Calculated properties

* defect complex of an oxygen vacancy and an added nitrogen atom near the a-HfO2/a-SiO2 heterointerface, 1.2 angstroms inside the HfO2 (amorphous) from interface 1: HISS (remark: one site in one model; a metastable level in HSE06; includes a wider rearrangement of the stack; an unsure charge correction; the same calculation in HSE06 missed its lab check) +3/+2 trap level above the valence band edge of amorphous HfO2 1.75 eV
* defect complex of an oxygen vacancy and an added hydrogen atom near the a-HfO2/a-Al2O3 heterointerface, 0.9 angstroms inside the HfO2 (amorphous) from interface 1: DFT (r2SCAN) (remark: one site in one model; the passivant doesn't stay bonded at the defect; includes a wider rearrangement of the stack; the same calculation in HSE06 missed its lab check) +3/+1 trap level above the valence band edge of amorphous HfO2 2.35 eV